{"compound": "Ga7AlSb8", "space_group": "Pmm2", "method": "PET-MAD-S 1.6 (machine-learned potential)", "lowest q = 0 optical phonon frequency ν_opt (minus sign if imaginary) [cm-1]": 44.54}
{"compound": "CdMg4SSe4", "space_group": "Imm2", "method": "PBE", "atomic volume [Å^3/atom]": 26.7}